DFT results

RPBE gives C at the 86° (8 9̄ 1 5)/(4 3̄ 1̄ 1̄5) asymmetric GB in hcp Ru (lowest arrangement found, 3.86 solute atoms per nm²) (remark: not checked against measurements; the solute changed the boundary's structure) a ΔE_seg averaged per solute atom, reference most stable site in bulk Ru (negative = bound) of -1.41 eV.